First-principles data

[HSE06] La5AsS4 (space group I4/mmm, no. 139): calculated bandgap = 0.0 eV
[r²SCAN+U+rVV10] Cr2VI6 (space group C2/m, no. 12): absolute local spin moment on Cr including SOC = 3.77 Bohr magnetons, absolute local spin moment on V including SOC = 2.68 Bohr magnetons, total spin moment (SOC included) = 11.01 μB per formula unit
[HSE06] AgMn2InSe4 (space group I-42m, no. 121): calculated minimum direct band gap = 2.16 eV
[r²SCAN] Ca3PdAl3 (space group C2/m, no. 12): imaginary dielectric function ε_2 (interband only) at 0.5 eV = 58, imaginary dielectric function ε_2 (interband only) at 0.75 eV = 40, imaginary dielectric function ε_2 (interband only) at 1 eV = 32, imaginary dielectric function ε_2 (interband only) at 1.25 eV = 26, imaginary dielectric function ε_2 (interband only) at 1.5 eV = 24, imaginary dielectric function ε_2 (interband only) at 2 eV = 12
[r²SCAN] Hf3CoNi2Al3 (space group P-62m, no. 189): elastic tensor component C11 = 246 GPa, elastic tensor component C12 = 88.8 GPa, elastic tensor component C13 = 144 GPa, elastic tensor component C33 = 184 GPa, elastic tensor component C44 = 112 GPa
[r²SCAN+U+rVV10] Cs6Fe3Br14 (space group P1, no. 1): electron effective mass m_e* along the a direction = 4.3 m0
[r²SCAN] La2Pt2O7 (space group Fd-3m): elastic tensor component C11 = 273 GPa, elastic tensor component C12 = 151 GPa, elastic tensor component C44 = 92.5 GPa
[r²SCAN] Y2ZnTiO6 (space group P21/c): elastic tensor component C11 = 296 GPa, elastic tensor component C12 = 135 GPa, elastic tensor component C13 = 127 GPa, elastic tensor component C22 = 312 GPa, elastic tensor component C23 = 153 GPa, elastic tensor component C33 = 240 GPa